Calculated properties

When a layered perovskite Nb₂Ca₂O₇(1 0 1̄) slab (P2₁) (O-terminated, with O and Ca beneath) is calculated with r²SCAN, the theoretical E_gap at the surface is 3.35 eV.

When a trigonal Al₂GdSi₂(101̄0) slab (P3̄m1) (terminated by a half-occupied layer of Gd, with AlSi beneath) is calculated with r²SCAN, the directionally averaged tensile surface stress is 0.8 N/m.

When a (1 0 3) slab of berthierite (FeSb₂S₄) (S-terminated, with Fe₂SbS beneath, from the bulk band edges) is calculated with r²SCAN, the electron affinity is 4.21 eV.

When a defect pair of titanium substituting for aluminum and carbon substituting for aluminum in alpha-Al₂O₃ is calculated with HSE06 (remark: C_Al–Ti_Al(-4) has rearranged away from the named sites; the host may rearrange around C_Al–Ti_Al(-4); the host may rearrange around C_Al(-3)), the association energy for C_Al⁻³ + Ti_Al⁻¹ → (C_Al–Ti_Al)⁻⁴ (energy released on pairing) is 1.25 eV.

We ran DD-RSH-CAM on a vacancy on the sulfur sublattice in 3R-MoS₂ (position 3a, x/a = 0, y/b = 0, z/c = 0.42) and found that its charge-state transition level (-1/0) referenced to the VBM is 0.76 eV and its charge-state transition level (-1/0) under the CBM is 0.59 eV.

When an orthorhombic CaRbBr₃(1 0 0) slab (Pnma) (terminated by 2 Br, with Rb beneath, from the bulk band edges) is calculated with HSE06, the VBM depth below vacuum is 8.13 eV.

We ran HSE06 on a vanadium interstitial in brannerite-type V₂ZnO₆ (remark: further charges may be stable) and found that its charge-state transition level (+1/+2) referenced to the VBM is 3.17 eV and its charge-state transition level (+1/+2) under the CBM is 0.64 eV.

When interstitial Sc in Sc3InS6 (R3) is calculated with r2SCAN with HSE06 band edges (remark: further charges may be stable), the number of unpaired spins in charge state +3 is 0.00, the number of unpaired spins in charge state +2 is 1 and the number of unpaired spins in charge state +1 is 0.00.

When a chemically disordered alloy of Cu₂ZnGeS₃Se (I4̄2m) is calculated with r²SCAN, the mixing energy is 5.8 meV/atom, the enthalpic interaction parameter is 0.061 eV per shared site, the density ρ is 4.74 g/cm^3 and the relative excess volume V^E/V_Vegard is -0.1 %.

When the (11-20) surface of Cd4ZnSe5 (R3m) (ending in Cd4ZnSe5 over Cd4ZnSe5) is calculated with r2SCAN+rVV10, the surface relaxation Δz of the outer Zn atoms (relative to the slab center, outward positive) is -0.81 Å.

We ran HSE06 on a defect pair of carbon substituting for oxygen and carbon substituting for oxygen in baddeleyite-type HfO₂ (remark: a level of C_O–C_O may be missing) and found that its metastable charge-state transition level (+2/+3) referenced to the VBM is 0.87 eV, its metastable charge-state transition level (+2/+3) under the CBM is 4.82 eV, its metastable charge-state transition level (-3/-2) referenced to the VBM is 5.60 eV, its metastable charge-state transition level (-3/-2) under the CBM is 0.09 eV, its metastable charge-state transition level (-4/-3) referenced to the VBM is 3.94 eV and its metastable charge-state transition level (-4/-3) under the CBM is 1.75 eV.

When a langasite-type TaGa₃Sr₃Si₂O₁₄(101̄0) slab (O-terminated, with Sr beneath, from the bulk band edges) is calculated with r²SCAN, the electron affinity is 2.55 eV.